* W4FeNiB4 [C2/m], +1.5% (100) biaxial strain: PBEsol electronic DOS in a window of about ±0.2 eV centered on the Fermi energy 0.397 states/eV per atom, energy difference ΔE with respect to the unstrained lattice 9.374 meV atom⁻¹, mean in-plane stress σ∥ (positive = tensile) 9.772 GPa
* Cs2CuAlCl6 [Fm-3m]: PBE+D4+U calculated band gap 1.9 eV
* Sr2HfTiO6 [I4/m], -1% uniaxial strain parallel to [110]: MACE-MPA-0 (machine-learned potential) energy difference ΔE with respect to the unstrained lattice 1.011 meV atom⁻¹, uniaxial stress σ (positive in tension) -2.496 GPa
* InGa3TeSe3 [P3m1], +1.5% (0001) biaxial strain: PBE+D3(BJ) volume 28 Å3/atom
* tetragonal perovskite SRO [I4/mcm]: MS2 net spin moment 0.4 μB/atom; vs measured: SrRuO3 (GdFeO3-type orthorhombic perovskite, Pnma): saturation moment per atom = 0.32 μB (approximate)
* SrTaO2Se [P4/mmm]: PW91 (remark: doubtful: it includes the strain energy of another functional's geometry) formation energy -2.1 eV per atom
* Ag4ClI3 [P3m1]: PBE+D3(BJ) formation energy -0.4 eV per atom
* Mn2Cu2GeSb [Pmm2], +1% biaxial strain in the (100) plane: PBEsol volume 15 Å3/atom
* MgGeN2 (magnesium germanium nitride) [P3m1]: PBEsol volume 12 Å3/atom
* NiCu5 [C2/m], -2% biaxial strain in the (001) plane: EAM (force field) volume 11 Å3/atom
* Sn2GeSi [P-4m2], ε_biax = -1.5% in the (001) plane, all other strains zero: PBE+D3 (remark: doubtful: the k-mesh, or the interpolation on it, may be too coarse; without LO-TO splitting) highest optical phonon frequency at Γ 329 1/cm
* TiV [Pmmn], lattice parameters set to TiTa values: PBEsol average nearest-neighbor distance 2.740 Å, ⟨d⟩ from the V site to its 12 NNs 2.918 Å